DFT results

| Compound | Symmetry | Theory | Remark | Result |
|---|---|---|---|---|
| MnFe3Co | #123 | r2SCAN | the magnetic order is undecided | largest atom-resolved magnetic moment 3.25 Bohr magnetons; net magnetization 2.26 T; absolute value of the spin polarization at E_F 4 %; FM stabilisation energy against the most favourable competing order 57 meV per magnetic atom |
| CaCo3Cu2As3 | #63 | r2SCAN+rVV10 | - | cell volume per atom 14.9 Å³ per atom |
| Li5CuN2 | #71 | r2SCAN | - | formation energy -0.43 eV/atom |
| TlMo6O17 | P-3m1 | r2SCAN | - | net magnetic moment μ 0.00 μB/atom |
| LuAl3SbSe5 | #162 | r2SCAN+rVV10 | - | theoretical density 4.80 g cm⁻³; E_compound − E_competing phases 84 meV per atom; cohesive energy per atom 4.26 eV/atom |
| LuIrZnSn | #216 | r2SCAN | - | calculated bandgap energy 0.00 eV |
| Li5Nd3C2 | #123 | r2SCAN+rVV10 | - | theoretical density 3.49 g cm⁻³; DOS at the Fermi level 0.621 per eV per atom |
| LiGd2Os | #225 | the free ion's multiplets | - | μ_eff (free f ion, 300 K) 7.9 Bohr magnetons |